The carbon-gallium pair (C_O–Ga_Zr) in monoclinic zirconium dioxide (No. 14) (charge +2, spin 1/2, on the O site with 3 Zr at a mean 2.09 Å, about C1 symmetry, nucleus: Zr with 7 O at 2.05 to 2.30 Å, 3.47 Å from the atom with the most spin) was studied in r²SCAN on HSE06 geometries, where its ⁹¹Zr nuclear quadrupole coupling constant (NQCC) equals -43.4 MHz and its spin density integrated over the atom's Voronoi cell equals 0.013 electrons.